Cl2HfN2Ti (space group P21/m) was studied in r2SCAN, where its r2SCAN electronic dielectric constant equals 5.83.